Compound	System	Method	Remark	Thermochemical threshold energy at 0 K [eV]
gas-phase dissociative electron attachment e⁻ + Ti(SiMe3)(OMe)3 → Ti(SiMe3)(OMe)2 + OCH3⁻	-	r2SCAN-D4//ωB97X-D3(BJ)	not checked against measurements	3.15
gas-phase dissociative ionization e⁻ + MnCp(CO)2(N2) → Mn(CO)2(N2)⁺ + Cp + 2 e⁻	-	r2SCAN-D4//ωB97X-D3(BJ)	-	11.47
gas-phase dissociative ionization e⁻ + MnCp(CO)(NCMe) → MnCp(NCMe) + CO⁺ + 2 e⁻	NCMe: acetonitrile	B2GP-PLYP-D3(BJ)//ωB97X-D3(BJ)	not checked against measurements; a ground state's spin is unsure; spin-contaminated	14.25
gas-phase dissociative electron attachment e⁻ + ScH(OiPr)2 → Sc(OiPr)2⁻ + H	-	ωB97M-V//ωB97X-D3(BJ)	not checked against measurements	2.43
gas-phase dissociative electron attachment e⁻ + Cr(CO)4(PMe3) → Cr(CO)3(PMe3)⁻ + CO	-	PBE0-D3(BJ)//ωB97X-D3(BJ)	not checked against measurements; a ground state's spin is unsure	0.87
the gas-phase ion-pair formation e⁻ + Ti(NMe2)3(OSiH3) → Ti(NMe2)2(OSiH3)⁻ + NMe2⁺ (rearranged) + e⁻	-	B2GP-PLYP-D3(BJ)//ωB97X-D3(BJ)	not checked against measurements; a ground state's spin is unsure	9.16
the gas-phase dissociative ionization e⁻ + Hf(OMe)4(PMe3) → Hf(OMe)4 + PMe3⁺ + 2 e⁻	-	PBE0-D3(BJ)//ωB97X-D3(BJ)	not checked against measurements	8.10
the gas-phase dissociative electron attachment e⁻ + FeCpEt(CO)2 → FeCp(CO)2⁻ + C2H5	-	r2SCAN-D4//ωB97X-D3(BJ)	not checked against measurements; the double hybrid and the other functionals disagree	0.21
gas-phase dissociative ionization e⁻ + CoCp(CO)(OH2) → Co(CO)(OH2) + Cp⁺ + 2 e⁻	-	B2GP-PLYP-D3(BJ)//ωB97X-D3(BJ)	not checked against measurements; a ground state's spin is unsure; spin-contaminated; an electronic state is unsure	11.28
gas-phase ion-pair formation e⁻ + Sn(NMe2)3 → Sn(NMe2)2⁻ + NMe2⁺ (rearranged) + e⁻	-	ωB97M-V//ωB97X-D3(BJ)	not checked against measurements	6.08
gas-phase dissociative ionization e⁻ + MnCp(CO)(PH3) → MnCp(PH3)⁺ + CO + 2 e⁻	-	B2GP-PLYP-D3(BJ)//ωB97X-D3(BJ)	not checked against measurements; a ground state's spin is unsure; spin-contaminated	6.03
gas-phase dissociative electron attachment e⁻ + TeCl(OSiMe3) → Te(OSiMe3) + Cl⁻	-	CCSD(T)//ωB97X-D3(BJ)	not checked against measurements	-0.84
the gas-phase dissociative electron attachment e⁻ + Si(iBu)F3 → SiF3 + iBu⁻	-	CCSD(T)//ωB97X-D3(BJ)	not checked against measurements	4.14
gas-phase dissociative electron attachment e⁻ + InCl2(iPr-amd) → InCl(iPr-amd) + Cl⁻	iPr-amd: N,N'-diisopropylacetamidinato	PBE0-D3(BJ)//ωB97X-D3(BJ)	not checked against measurements	0.51
gas-phase ion-pair formation e⁻ + Ni(MeCp)H → NiH⁺ + MeCp⁻ + e⁻	-	CCSD(T)//ωB97X-D3(BJ)	not checked against measurements	10.05
the gas-phase ion-pair formation e⁻ + SbCl2(OSiMe3) → SbCl2⁻ + OSiMe3⁺ (rearranged) + e⁻	-	CCSD(T)//ωB97X-D3(BJ)	not checked against measurements; a ground state's spin is unsure	8.12
reaction GeCl4(NH3)(g) + e⁻ → GeCl3(NH3)⁺(g) + Cl⁻(g) + e⁻	-	CCSD(T)//ωB97X-D3(BJ)	not checked against measurements	6.27
gas-phase dissociative ionization e⁻ + AlH2(SMe) → AlH2 + SMe⁺ (rearranged) + 2 e⁻	-	CCSD(T)//ωB97X-D3(BJ)	not checked against measurements	11.78
the gas-phase dissociative ionization e⁻ + Si(OH)2(OEt)2 → Si(OH)(OEt)2⁺ + OH + 2 e⁻	-	CCSD(T)//ωB97X-D3(BJ)	not checked against measurements	11.98
gas-phase dissociative ionization e⁻ + Te(NHMe)(NEtMe) → Te(NEtMe) + NHMe⁺ (rearranged) + 2 e⁻	-	PBE0-D3(BJ)//ωB97X-D3(BJ)	not checked against measurements	7.98
gas-phase electron-impact dissociative ionization WBr6 + e⁻ → Br⁺ + WBr5 + 2e⁻	-	CCSD(T)//ωB97X-D3(BJ)	not checked against measurements; some of this molecule's thresholds have a large triples correction; includes a large, rough spin-orbit shift	12.96
gas-phase ion-pair formation e⁻ + SeMe(OSiMe3) → SeMe⁻ + OSiMe3⁺ (rearranged) + e⁻	-	ωB97M-V//ωB97X-D3(BJ)	not checked against measurements	7.05
the gas-phase dissociative ionization e⁻ + TeH(OtBu) → TeH⁺ + OtBu + 2 e⁻	-	CCSD(T)//ωB97X-D3(BJ)	not checked against measurements	11.16
the gas-phase dissociative ionization e⁻ + MgCp2(NH3) → MgCp(NH3)⁺ + Cp + 2 e⁻	-	ωB97M-V//ωB97X-D3(BJ)	not checked against measurements	8.08
the gas-phase dissociative ionization e⁻ + BMe2(dmp) → BMe2 + dmp⁺ (rearranged) + 2 e⁻	dmp: 3-dimethylaminopropyl	B2GP-PLYP-D3(BJ)//ωB97X-D3(BJ)	not checked against measurements	9.72
the gas-phase dissociative electron attachment e⁻ + Sc(iPr)Cl2 → Sc(iPr)Cl⁻ (rearranged) + Cl	-	B2GP-PLYP-D3(BJ)//ωB97X-D3(BJ)	not checked against measurements	4.49
gas-phase ion-pair formation e⁻ + TeH(OtBu) → Te(OtBu)⁺ + H⁻ + e⁻	-	CCSD(T)//ωB97X-D3(BJ)	not checked against measurements	9.82
the gas-phase dissociative ionization e⁻ + InCl2(NMe3) → InCl2 + NMe3⁺ + 2 e⁻	-	CCSD(T)//ωB97X-D3(BJ)	not checked against measurements	9.04
gas-phase ion-pair formation e⁻ + CuCl(C2Me2) → CuCl⁻ + MeC≡CMe⁺ + e⁻	C2Me2: 2-butyne	CCSD(T)//ωB97X-D3(BJ)	not checked against measurements	10.14
gas-phase dissociative ionization of Pt(CO)2(py) forming the Pt(CO)2⁺ ion and neutral pyridine plus 2 e⁻	py: pyridine	ωB97M-V//ωB97X-D3(BJ)	not checked against measurements; far from the other functionals	9.27
gas-phase dissociative electron attachment e⁻ + YEt2(NH2) → YEt(NH2) + C2H5⁻	-	ωB97M-V//ωB97X-D3(BJ)	not checked against measurements	3.05
the gas-phase dissociative electron attachment e⁻ + P(NH2)(OtBu)2 → P(NH2)(OtBu) + OtBu⁻	-	ωB97M-V//ωB97X-D3(BJ)	not checked against measurements	2.14